First-principles data

Calculations on the gas-phase dissociation 1-C4F8⁺ → CF3CF2CFCF + F⁺ (parent molecule: octafluoro-1-butene) with ωB97M-V//ωB97X-D3(BJ) (remark: not checked against measurements) yield a dissociation energy at 0 K of 12.70 eV. Calculations on carbon-site tin in 3C-SiC (space group #216) (N_defect = 1E+20 cm-3, zero defect charge) with r²SCAN + T-matrix and Boltzmann transport (remark: this method missed its lab check; may not be converged in the phonon mesh) yield a lattice thermal conductivity at 300 K (with only the defect's mass change) of 195 W/(m K) and a lattice thermal conductivity at 300 K (with only the defect's force-constant change) of 302 W/(m K).